LiSrBO3 [P21/c], (100) surface, ending in O over Li, from the bulk band edges | HSE | ionization energy: 6.72 eV